First-principles data

Formula & Symmetry & Case & Theory & Calculated E$_{gap}$ [eV] \\
\hline
Ba$_{2}$TiOS$_{3}$ & Immm, orthorhombic & same cell size and shape as Ba$_{2}$HfOS$_{3}$ & HSE06 & 1.79 \\
Cd$_{3}$Zn$_{2}$Se$_{4}$Te & R3m, rhombohedral & - & HISS+SOC & 0.74 \\
Ta$_{2}$MoWSi$_{2}$C$_{6}$ & Cm, monoclinic & biaxial ε$_{∥}$ = +2.4%, (001) plane & HSE06 & 0.00 \\
Na$_{2}$AuCoO$_{4}$ & Pm, monoclinic & biaxial ε$_{∥}$ = +2%, (100) plane & r2SCANh & 3.18 \\
C$_{4}$H$_{5}$NO$_{3}$ & P2$_{1}$2$_{1}$2$_{1}$, orthorhombic & under 3 GPa & evGW0@r2SCAN & 7.54 \\
MgCdHg$_{2}$Se$_{4}$ & I$\bar{4}$2m, tetragonal & - & HSE06 & 1.11 \\
Cu$_{2}$B$_{2}$S$_{3}$Se & Pc, monoclinic & +3% [100] uniaxial strain & HSE06 & 2.68 \\
Sn$_{6}$GeSi$_{3}$ & R3m, rhombohedral & biaxial ε$_{∥}$ = +3%, (0001) plane & HSE06 & 0.00 \\
NbW2AlC2 & P63/mmc & on the lattice of ZrW2AlC2 & HSE06 & 0.00 \\
Ba$_{2}$SnGeO$_{6}$ & P4/mmm, tetragonal & - & optB86b-vdW & 0.00 \\
Ta$_{6}$WMo$_{5}$ & Immm, orthorhombic & - & HSE06 & 0.00 \\
CaGa2Se2Te2 & Cccm & +3.6% biaxial strain in the (001) plane, other dimensions held & B3LYP & 2.15 \\
Ba$_{2}$IrO$_{6}$ & Fm$\bar{3}$m, cubic & biaxial ε$_{∥}$ = +1.5%, (110) plane & HSE06 & 0.00 \\
carbon diselenide & P4$_{2}$/mnm, tetragonal & - & SOGGA & 2.41 \\
Ta2Nb2Ni5 & Immm & on the lattice of Ta2Nb2Ir5 & HSE06 & 0.00 \\
Ti$_{2}$Co$_{3}$Al & P4/mmm, tetragonal & biaxial ε$_{∥}$ = -0.75%, (001) plane & TM & 0.00 \\